First-principles data

HfO2 (space group Pca21), Zr on Hf's site next to interstitial O, charge -1, spin 1/2, about C1 symmetry, nucleus: Hf with 7 O at 2.05 to 2.22 Å, 2.07 Å from the atom with the most spin by HSE06 (remark: this charge is never the stable one; the electron may be partly the host's own; the isotropic part lacks core polarization) → A_iso(¹⁷⁷Hf) -12.1 MHz, dipolar ¹⁷⁷Hf hyperfine coupling constant T (A∥ = a_iso + 2T) -0.46 MHz